First-principles data

r²SCAN gives Sc2Sn (space group Pnma) a calculated band gap of 0.00 eV. HSE06 predicts that CaHf(PO4)2 (space group Pnma) has a calculated band gap of 7.10 eV. HSE06 predicts that RbCaCl3 (space group I4/mcm) has a calculated band gap of 6.74 eV. HSE06 predicts that thallium tetrachloroaluminate (space group Pnma) has a calculated band gap of 5.82 eV. HSE06 predicts that gallium vanadate (space group Pnc2) has a calculated band gap of 3.42 eV. HSE06 gives ZnSeO4 (space group Pnma) a calculated band gap of 4.50 eV. HSE06 predicts that TaV2O6 (space group P1) has a calculated band gap of 2.49 eV. HSE06 predicts that C10H18OS4 (space group P21) has a calculated band gap of 4.29 eV. HSE06 predicts that La2GeO2S3 (space group Pnma) has a calculated band gap of 3.50 eV. HSE06 predicts that Pb4Hf2Sb2O13 (space group Imm2) has a calculated band gap of 2.45 eV. r²SCAN gives rubidium stannate (space group Cmcm) a calculated band gap of 2.97 eV. HSE06 gives BiCuSnS4 (space group Imma) a calculated band gap of 0.33 eV. In experiments on Cu0.75Ni0.25 (alloy, Fm-3m), the band gap is 0 eV (metallic, no gap). r²SCAN predicts that NiCu3 (space group Pmmm) has a calculated band gap of 0.00 eV. HSE06 predicts that ThPuS2 (space group R-3m) has a calculated band gap of 0.00 eV. HSE06 predicts that C4H14Li2O12P4 (space group C2/c) has a calculated band gap of 7.52 eV. r²SCAN predicts that LaAlSi2 (space group Pnma) has a calculated band gap of 0.00 eV.